When orthorhombic Hf1 Nb3 Se8 (Cmmm) is calculated with GGA-PBEsol, the calculated E_gap is 0.00 eV.
When hexagonal Hf1 N2 Ta1 (P6̄m2) (at 2 GPa) is calculated with SevenNet-0 (machine-learned potential), the lowest zone-centre optic mode frequency (negative when imaginary) is 99.54 cm⁻¹.